DFT results

We ran r2SCAN on Pd2ScCa2 (P4/mbm, No. 127) and found that its volume per atom is 23.2 Å3/atom.
We ran r²SCAN+rVV10 on Ba2K2O3 (C2/m, No. 12) and found that its calculated electronic band gap is 1.22 eV.
We ran r2SCAN on LiGe (I4_1/amd, No. 141) and found that its minimum Li–Li interatomic distance is 2.66 Å, its minimum Ge–Ge interatomic distance is 2.68 Å and its distance between the nearest lithium and germanium atoms is 2.68 Å.
We ran r²SCAN+rVV10 on KFr2Br3 (P-3m1, No. 164) and found that its calculated electronic band gap is 4.42 eV.